Computed values

Ti5Ni2Zn4 (Pbam) by r2SCAN meta-GGA -> states at the Fermi level 0.65 per eV per atom
CaPd2In (Fm-3m) by r2SCAN meta-GGA -> nearest neighbours (Ca–Pd) 2.91 Å, nearest neighbours (Pd–In) 2.91 Å
Tl3YPu2Se6 (C2/m) by r2SCAN+rVV10 -> sizes of spin moments (with spin-orbit coupling, Pu) 4.63 μB
HgCd2O3 (R-3m) by r2SCAN shifted to the HSE06 gap -> refractive index at 589 nm (across c) 2.29, refractive index at 589 nm (along c) 2.62
KCu2MoBr8 (P-1) by r2SCAN+U+rVV10 -> electron mass (at 10° from the normal to the ac plane) 2.9 m_e, electron mass (at 12° from [10−1]) 8.3 m_e, electron mass (at 19° from a) 48 m_e
Y2SnSi2 (P4/mbm) by r2SCAN meta-GGA -> colour CIELAB (L*) 79, colour CIELAB (a*) 2, colour CIELAB (b*) 5, colour CIELAB (C*) 5
SrMgAuSn2 (I-4m2) by r2SCAN meta-GGA -> colour CIELAB (L*) 75, colour CIELAB (a*) -4, colour CIELAB (b*) 0.00, colour CIELAB (C*) 4
Ca2Pd3Ga2 (C2/m) by r2SCAN meta-GGA -> elastic constant (C11) 102 GPa, elastic constant (C12) 57.2 GPa, elastic constant (C13) 33.2 GPa, elastic constant (C22) 98.3 GPa, elastic constant (C23) 67.6 GPa, elastic constant (C33) 143 GPa